Calculated properties

| Formula | Symmetry | Method | Result |
|---|---|---|---|
| TlCoSbF₆ | P3 | r2SCAN+U | sizes of spin moments (with spin-orbit coupling, Co) 2.61 μB; net spin moment (with spin-orbit coupling) 3.00 μB per formula unit |
| Rb₄BaPu₃O₁₂ | Im-3m | r2SCAN | sizes of spin moments (with spin-orbit coupling, Pu) 1.77 μB; net spin moment (with spin-orbit coupling) 5.64 μB per formula unit |
| PuH2Cl6 | C2/c | r2SCAN+rVV10 | sizes of spin moments (with spin-orbit coupling, Pu) 3.60 μB; net spin moment (with spin-orbit coupling) 3.86 μB per formula unit |
| FePdPt₂ | R3m | r2SCAN | sizes of spin moments (with spin-orbit coupling, Fe) 3.27 μB; sizes of spin moments (with spin-orbit coupling, Pd) 0.27 μB; sizes of spin moments (with spin-orbit coupling, Pt) 0.34 μB; net spin moment (with spin-orbit coupling) 4.11 μB per formula unit |
| Ni₁₅Te₁₂O₃₄Cl₁₀ | P-1 | r2SCAN+U | sizes of spin moments (with spin-orbit coupling, Ni) 1.68 μB; net spin moment (with spin-orbit coupling) 2.00 μB per formula unit |
| NiRe₂O₈·4H₂O | P-1 | r2SCAN+U+rVV10 | sizes of spin moments (with spin-orbit coupling, Ni) 1.72 μB; net spin moment (with spin-orbit coupling) 2.00 μB per formula unit |
| LiTl₂U₂S₆ | C2/m | r2SCAN+rVV10 | sizes of spin moments (with spin-orbit coupling, U) 1.42 μB |
| Cs₃WCl₂F₆ | C2/m | r2SCAN+U | sizes of spin moments (with spin-orbit coupling, W) 0.41 μB; net spin moment (with spin-orbit coupling) 0.92 μB per formula unit |